r2SCAN, from the optical spectrum run on In2NbPd3 (space group P4/mmm, tetragonal) finished: plasma frequency of the Drude term = 5.86 eV
r2SCAN+rVV10 run on ε-Ti2N (space group P42/mnm) finished: energy width of the hyperbolic regime = 0.00 eV, C*_ab = 4, L* colour parameter = 76, CIE a* = -3, yellowness (b*) = 2, minimum plasma energy over polarizations = 3.17 eV
r2SCAN run on matlockite-type bismuthyl iodide finished: r2SCAN electronic dielectric constant = 6.99
linear response in PBEsol run on InS2Ta (space group P-6m2, hexagonal) finished: electron-phonon coupling constant λ = 0.45
r2SCAN run on Be2ITh2 (space group P6_3/mmc, hexagonal) (remark: the magnetic order is undecided) finished: highest magnetic moment on any atom = 0.13 Bohr magnetons, magnetization = 0.09 T, absolute DOS spin polarization at E_F = 19 %
a calculation of effective masses (r2SCAN on HSE06's structure, without spin-orbit coupling) run on AlBa2O6Sb (space group Fm-3m, cubic) finished: avg. m_h* = 1.80 m₀, electron effective mass for density of states calculations = 0.29 m₀, smallest principal value of the conduction-band effective mass tensor = 0.29 m₀, effective electron mass m_n* in the direction of largest mass = 0.29 m₀, vertical energy gap from the conduction band edge to the next band up = 3.35 eV, density of states effective mass of holes m_dh = 6.19 m₀
r2SCAN run on Cd6Ga7Nb3O24 (space group R-3c, rhombohedral) finished: computed Kane energy E_P of the lowest direct interband transition = 0.00 eV
r2SCAN run on bismuth metasilicate (space group Cmc2_1, orthorhombic) finished: electron effective mass for density of states calculations = 0.68 m₀, smallest principal value of the conduction-band effective mass tensor = 0.37 m₀, effective electron mass m_n* in the direction of largest mass = 3.31 m₀, vertical energy gap from the conduction band edge to the next band up = 1.08 eV, density of states effective mass of holes m_dh = 2.12 m₀, smallest principal effective mass of holes = 0.74 m₀
r2SCAN+rVV10 run on InSn2Sr (space group I4/mcm, tetragonal) finished: V/N = 28.7 Å^3/atom
phonons alone in PBEsol, at 300 K run on BaPPt (space group P-6m2, hexagonal) finished: electron mean free path λ (300 K) = 3.5 nm
r2SCAN+rVV10 run on lanthanum trichloride (space group Pm-3m, cubic) finished: net magnetization = 0.00 μB per atom
r2SCAN run on LiO4Sc3 (space group Pm-3m, cubic), element: Li finished: binding energy of the most easily removed Li atom = 0.88 eV, Li extraction potential at the weakest-binding occupied site = 0.88 V, effective volume of the most weakly bound Li atom = 2.4 Å³, ΔM_tot of the cell on removal of one Li atom = 0.00 Bohr magnetons
r2SCAN+U run on K3NaNi2O8 (space group P-3m1, trigonal) finished: V/N = 15.3 Å^3/atom
rev-vdW-DF2 run on BiCsF4 (space group P2_1/c, monoclinic) finished: theoretical density = 6.38 g/cm^3, energy above the convex hull of competing phases = 2 meV/atom
r2SCAN+rVV10 run on platinum(IV) selenide (space group P6_3mc, hexagonal) finished: formation enthalpy = -0.44 eV atom⁻¹
HSE06+D3 run on GeI4Sn (space group P2/c, monoclinic) finished: formation enthalpy = -0.42 eV atom⁻¹